{"formula": "Ga5AlPN5", "sg": "Cm", "xc": "PBEsol+D3", "remark": "doubtful: it includes the strain energy of another functional's geometry", "Ga5AlN6–Ga5AlP6 mixing energy (Cm endmembers as reference) [meV/atom]": 131.8}